PBEsol+SOC predicts that Mn3 Mo1 (space group Immm) (remark: doubtful) has a magnetic moment of 1.59 μB/atom.